crystal; space group; functional; elastic stiffness coefficient c44 [GPa]; Poisson's ratio (Voigt–Reuss–Hill average); polycrystalline longitudinal sound velocity [km s⁻¹]; speed of sound (shear waves, polycrystal) [km s⁻¹]; θD^el [K]
Na2HfAs2; #164; PET-OMat-S (machine-learned potential); 30.17; 0.207; 3.230; 1.962; 225.5